{"compound": "NiAs-type nickel sulphide", "system": "-2.4% biaxial strain in the (0001) plane", "method": "PBEsol", "lowest optical phonon at the zone centre (negative if imaginary) [cm⁻¹]": 126.3}
{"compound": "NbMoN2", "space_group": "P-3m1", "method": "PET-OMat-S (machine-learned potential)", "lowest optical phonon at the zone centre (negative if imaginary) [cm⁻¹]": 162.1}